First-principles data

| Compound | Space group | Theory | Remark | Result |
|---|---|---|---|---|
| C16H20Cl2CuN8O6 | P-1 | r2SCAN+rVV10 shifted to the HSE06 gap | - | onset of direct absorption at 1 per μm 4.17 eV; calculated onset above band gap 0.70 eV; onset of direct absorption at 10 per μm 4.78 eV; direct absorption at 589 nm 0.00 per μm; efficiency of an ideal solar cell 0.5 μm thick by direct absorption 0.0 % |
| Na2WO2F4 | Pbcn, #60 | r²SCAN | - | field gradient Vzz (W) 31.2 ×10²¹ V/m²; field gradient's asymmetry (W) 0.77; field gradient Vzz (O) 5.22 ×10²¹ V/m²; field gradient's asymmetry (O) 0.17; quadrupole coupling size (O) 3.23 MHz; highest NQR line (O) 0.963 MHz |
| Mg2IrH5 | I4mm, #107 | r²SCAN | - | mean Bader charge (Mg) 1.68 e; mean Bader charge (Ir) -1.23 e; mean Bader charge (H) -0.43 e |
| V2WAl | Ama2, #40 | r²SCAN | - | plasma frequency 2.80 eV; rms Fermi velocity 2.17 ×10⁵ m/s; resistivity times mean free path 14.7 ×10⁻¹⁶ Ω m²; lowest plasma frequency 2.55 eV; highest plasma frequency 3.20 eV; resistivity times mean free path along best axis 11.8 ×10⁻¹⁶ Ω m² |
| MgZnSe2 | P3m1, #156 | r²SCAN | - | calculated band gap 1.9 eV |
| CaHfO3 | P4/mbm, #127 | r²SCAN | - | hole mass (in the ab plane) 0.76 m_e; hole mass (along c) 9.8 m_e |
| HfZr3Cu2 | P4/mmm, #123 | r²SCAN | - | mean Bader charge (Hf) -0.03 e; mean Bader charge (Zr) 0.89 e; mean Bader charge (Cu) -1.24 e |
| CsAsO3 | P2_1/c, #14 | r²SCAN | - | field gradient Vzz (Cs) 3.13 ×10²¹ V/m²; field gradient's asymmetry (Cs) 0.48; quadrupole coupling size (Cs) 0.259 MHz; highest NQR line (Cs) 0.054 MHz; field gradient Vzz (As) -18.2 ×10²¹ V/m²; field gradient's asymmetry (As) 0.56 |
| Rh2IrCu | P4/mmm | r²SCAN | - | interband ε2 (0.5 eV) 166; interband ε2 (0.75 eV) 128; interband ε2 (1 eV) 110; interband ε2 (1.25 eV) 67; interband ε2 (1.5 eV) 51; interband ε2 (2 eV) 31 |
| Ca3Ga4Ge4 | Immm | r²SCAN | - | mean Bader basin volume (Ca) 14.7 Å³; mean Bader basin volume (Ga) 20.1 Å³; mean Bader basin volume (Ge) 27.6 Å³ |
| Ir2Ga | P2/m | r²SCAN | - | interband ε2 (3 eV) 16; interband ε2 (5 eV) 9.1 |
| NiSi3P2 | P1 | r²SCAN | - | absorption of a small sphere in water (400 to 700 nm) 6.5 μm²/μm³; absorption of a small sphere in water (700 to 1350 nm) 1.8 μm²/μm³ |
| MgZn2-type DyTc2 | - | r²SCAN | - | resistivity times mean free path along worst axis 13.9 ×10⁻¹⁶ Ω m² |
| Zr3CN2 | P-3m1, #164 | r²SCAN | metallic, and in good metals electrons carry most of the heat | electronic thermal conductivity by Wiedemann Franz at 300 K 47 W/(m K); bulk over shear modulus 1.48; longitudinal sound speed 8.24 km/s; transverse sound speed 4.92 km/s; mean sound speed 5.44 km/s; Debye temperature 700 K; minimum lattice thermal conductivity 1.9 W/(m K) |
| NiCoP4O12 | C2/c, #15 | HSE06 | - | calculated least direct gap 5.05 eV |
| Y4Te3Se2S2 | C2/m, #12 | r2SCAN+rVV10 | - | mean Bader basin volume (Y) 15.3 Å³; mean Bader basin volume (Te) 42.7 Å³; mean Bader basin volume (Se) 32.8 Å³; mean Bader basin volume (S) 29.6 Å³ |
| MgMnTeO6 | P-31c | r2SCAN+U | - | net moment 0.0 μB per atom |
| C15H18ClNO2 | P-1, #2 | r2SCAN+rVV10 | - | mean Bader charge (C) 0.20 e; mean Bader charge (H) 0.06 e; mean Bader charge (O) -1.24 e; mean Bader charge (N) -1.34 e; mean Bader charge (Cl) -0.28 e |
| Ag7Al3 | Pmm2 | r²SCAN | - | colour CIELAB (L*) 91; colour CIELAB (a*) 1; colour CIELAB (b*) -1; colour CIELAB (C*) 1 |
| KNaPdTe2 | Cmc2_1, #36 | r2SCAN+rVV10 | - | electron mass (along a) 0.24 m_e; electron mass (along c) 1.3 m_e; electron mass (along b) 4.4 m_e |
| Mg2CdO2(SO4) | P-1, #2 | r²SCAN | - | mean Bader charge (Mg) 1.77 e; mean Bader charge (Cd) 1.28 e; mean Bader charge (S) 4.11 e; mean Bader charge (O) -1.49 e |
| K6YbI8 | Fm-3m, #225 | r2SCAN+rVV10 | - | energy above hull 11 meV/atom; cohesive energy 2.99 eV/atom; density 3.51 g/cm³; formation energy with spin-orbit coupling -1.670 eV/atom |
| K2PrErSe4 | P2/m | r2SCAN+rVV10 | - | distance to the next valence band 0.00 eV |
| K3TlLa2O6 | C2/m, #12 | r2SCAN shifted to the HSE06 gap | - | refractive index at 589 nm (perpendicular to the ab plane) 1.91; refractive index at 589 nm (along b) 2.05; refractive index at 589 nm (along a) 2.05 |
| Ti4VMn5 | P4/mmm, #123 | r²SCAN | - | mean interband ε2 from 800 to 2500 nm 35 |
| K2TlF3 | C2/m, #12 | HSE06 | - | calculated band gap 5.0 eV |
| Sc2ZrIr9 | P4/mmm | r²SCAN | - | mean Bader basin volume (Sc) 8.7 Å³; mean Bader basin volume (Zr) 10.8 Å³; mean Bader basin volume (Ir) 17.1 Å³ |
| NbO2Br | Pnma, #62 | r2SCAN+rVV10 | - | electron mass (along c) 0.42 m_e; electron mass (along b) 0.66 m_e; electron mass (along a) 8.9 m_e |
| Nd4PdO7 | P-1, #2 | r²SCAN | - | hydrostatic bulk modulus 135 GPa |
| YBiS3 | P21/m | r2SCAN+rVV10 | - | electron mass within layers 0.51 m_e; electron density of states mass 0.88 m_e; effective density of conduction states at 300 K 2.1e+19 per cm³; distance to the next conduction band 0.08 eV; hole mass 0.75 m_e; hole mass within layers 0.68 m_e |
| Ba4SbTe2I | P2/m | r2SCAN+rVV10 | - | distance to the next valence band 0.13 eV |
| VCrFeAl | F-43m, #216 | r²SCAN | - | interband ε2 (3 eV) 21; interband ε2 (5 eV) 8.0 |